- MgGa2SiN4 (space group I-42m, tetragonal): HSE06 calculated band gap 4.20 eV
- HfAu (space group P4/nmm): r2SCAN calculated band gap 0.00 eV
- chalcopyrite CuBSe2 (space group I-42d): HSE06+D3 calculated band gap 2.27 eV
- AgCd2AlS4 (silver cadmium aluminum sulfide) (space group I-42m, tetragonal): DD-RSH-CAM with spin-orbit coupling calculated band gap 3.13 eV